First-principles data

Calculations on B8P3N5 [Cm] with GFN1-xTB (tight binding) yield an incompressibility of 258 GPa. With B3LYP, we obtain for BaSr2Zr2SnO9 [Cmmm] a computed energy band gap of 5.7 eV. Calculations on Na2TaNbO6 [Fm-3m] with DFT (PBE) yield a me* of 0.41 m_0. With MACE-MPA-0+D3(BJ) (machine-learned potential), we obtain for half-Heusler TiNiSi(110) (5.9 Å slab) a surface energy per unit area of 2.7 J/m².